{"formula": "rutile GeO₂", "sg": "P4₂/mnm", "case": "Si(Ge)–Al(Ge) pair", "xc": "r²SCAN", "binding energy ((Al(Ge)–Si(Ge))⁻ from Al(Ge)⁻ + Si(Ge)⁰, energy released on pairing) [eV]": 0.00}
{"formula": "m-ZrO₂", "case": "Hᵢ–V(O) pair", "xc": "PBE0", "binding energy ((V(O)–Hᵢ)³⁺ from V(O)²⁺ + Hᵢ⁺, energy released on pairing) [eV]": -0.18, "binding energy ((V(O)–Hᵢ)⁻ from V(O)⁰ + Hᵢ⁻, energy released on pairing) [eV]": 0.76, "binding energy ((V(O)–Hᵢ)²⁻ from V(O)⁻ + Hᵢ⁻, energy released on pairing) [eV]": 0.66}
{"formula": "low quartz (SiO₂)", "case": "Naᵢ–S(O) pair", "xc": "HSE06", "remark": "S_O–Na_i(+3) may not be converged; the host may rearrange around S_O–Na_i(+3); S_O(+2) may not be converged; the host may rearrange around S_O(+2)", "binding energy (p-type limit, E_F = E_v, energy released on pairing) [eV]": -1.75}
{"formula": "monoclinic HfO2", "sg": "P21/c", "case": "C on O's site next to In on Hf's site", "xc": "PBE0", "remark": "the host may rearrange around C_O–In_Hf(+2)", "binding energy ((C(O)–In(Hf))²⁺ from C(O)³⁺ + In(Hf)⁻, energy released on pairing) [eV]": 1.22}
{"formula": "wurtzite GaN", "sg": "P6₃mc", "case": "Li(Ga)–Li(Ga) pair", "xc": "HSE06", "remark": "the host may rearrange around Li_Ga–Li_Ga(0)", "binding energy (p-type limit, E_F = E_v, energy released on pairing) [eV]": 1.70, "binding energy (neutral defects, energy released on pairing) [eV]": 1.80}
{"formula": "anatase TiO₂", "sg": "I4₁/amd", "case": "Nb(Ti)–F(O) pair", "xc": "HSE06", "binding energy ((F(O)–Nb(Ti))²⁺ from F(O)⁺ + Nb(Ti)⁺, energy released on pairing) [eV]": -0.20}
{"formula": "wurtzite ZnO", "case": "In(Zn)–Al(Zn) pair", "xc": "HSE06", "binding energy (p-type limit, E_F = E_v, energy released on pairing) [eV]": -0.48, "binding energy (E_F = E_v + E_g/2, energy released on pairing) [eV]": -0.48, "binding energy (n-type limit, E_F = E_c, energy released on pairing) [eV]": -0.48, "binding energy (neutral defects, energy released on pairing) [eV]": -0.48}
{"formula": "C", "sg": "Fd-3m", "case": "As on C's site next to interstitial H", "xc": "r²SCAN", "remark": "As_C–H_i(+2) is lower with its parts further apart", "binding energy ((As(C)–Hᵢ)²⁺ from As(C)⁺ + Hᵢ⁺, energy released on pairing) [eV]": -1.19}
{"formula": "wurtzite AlN", "case": "Zr(Al)–Si(Al) pair", "xc": "PBE0", "remark": "the host may rearrange around Si_Al–Zr_Al(-2)", "binding energy ((Si(Al)–Zr(Al))²⁻ from Si(Al)⁻ + Zr(Al)⁻, energy released on pairing) [eV]": 1.49}
{"formula": "4H-SiC", "case": "Hᵢ–Ge(Si) pair", "xc": "HSE06", "binding energy (p-type limit, E_F = E_v, energy released on pairing) [eV]": 0.04, "binding energy (E_F = E_v + E_g/2, energy released on pairing) [eV]": 0.04, "binding energy (n-type limit, E_F = E_c, energy released on pairing) [eV]": -0.03, "binding energy (neutral defects, energy released on pairing) [eV]": -0.02}
{"formula": "hexagonal BN", "case": "C(N)–Be(B) pair", "xc": "HSE06", "binding energy (p-type limit, E_F = E_v, energy released on pairing) [eV]": 0.60, "binding energy (E_F = E_v + E_g/2, energy released on pairing) [eV]": -1.13, "binding energy (n-type limit, E_F = E_c, energy released on pairing) [eV]": -1.84, "binding energy (neutral defects, energy released on pairing) [eV]": 0.40}
{"formula": "ZnGaInO₄", "sg": "P2/m", "case": "W(In)–Hf(In) pair, long-range-ordered alloy", "xc": "HSE06", "remark": "Hf_In–W_In(+4) may not be converged; W_In(+3) may not be converged", "binding energy (p-type limit, E_F = E_v, energy released on pairing) [eV]": -0.53, "binding energy (E_F = E_v + E_g/2, energy released on pairing) [eV]": -0.53}
{"formula": "c-In₂O₃", "case": "V(In)–Ti(In) pair", "xc": "PBE0", "remark": "the host may rearrange around Ti_In–v_In(+1)", "binding energy ((Ti(In)–V(In))⁺ from Ti(In)⁺ + V(In)⁰, energy released on pairing) [eV]": 0.57}
{"formula": "beta-Ga2O3", "sg": "C2/m", "case": "Ca on Ga's site next to interstitial Li", "xc": "HSE06", "binding energy ((Ca(Ga)–Liᵢ)⁺ from Ca(Ga)⁰ + Liᵢ⁺, energy released on pairing) [eV]": 0.31, "binding energy ((Ca(Ga)–Liᵢ)⁰ from Ca(Ga)⁻ + Liᵢ⁺, energy released on pairing) [eV]": 0.58}
{"formula": "diamond-cubic Ge", "sg": "Fd-3m", "case": "Ga on Ge's site next to interstitial F", "xc": "HSE06", "binding energy ((Ga(Ge)–Fᵢ)⁰ from Ga(Ge)⁻ + Fᵢ⁺, energy released on pairing) [eV]": 0.71, "binding energy ((Ga(Ge)–Fᵢ)²⁻ from Ga(Ge)⁻ + Fᵢ⁻, energy released on pairing) [eV]": -0.28}
{"formula": "ordered Hf₀.₅Zr₀.₅O₂", "sg": "Pc", "case": "Hᵢ–V(Zr) pair, long-range-ordered alloy", "xc": "HSE06", "remark": "the host may rearrange around v_Zr–H_i(+2); a lower state of v_Zr–H_i(+2) may be missing; v_Zr(0) can rearrange into a lower defect; the host may rearrange around v_Zr(0); v_Zr can rearrange into a lower defect", "binding energy (Fermi level at the host's own trapped hole's level, energy released on pairing) [eV]": 1.58}
{"formula": "theta-Al₂O₃", "case": "Hf(Al)–Hf(Al) pair", "xc": "HSE06", "remark": "the host may rearrange around Hf_Al–Hf_Al(-2)", "binding energy (n-type limit, E_F = E_c, energy released on pairing) [eV]": 0.74}
{"formula": "cubic Y₂O₃", "case": "V(Y)–Hf(Y) pair", "xc": "PBE0", "remark": "the host may rearrange around Hf_Y–v_Y(+1)", "binding energy ((Hf(Y)–V(Y))⁺ from Hf(Y)⁺ + V(Y)⁰, energy released on pairing) [eV]": 0.34}
{"formula": "zincblende Si₀.₅Ge₀.₅", "case": "V(Ge)–Sn(Ge) pair, long-range-ordered alloy", "xc": "HSE06", "remark": "Sn_Ge–v_Ge(0) can rearrange into a lower defect; Sn_Ge(0) can rearrange into a lower defect; v_Ge(0) can rearrange into a lower defect", "binding energy ((Sn(Ge)–V(Ge))⁰ from Sn(Ge)⁰ + V(Ge)⁰, energy released on pairing) [eV]": 0.41}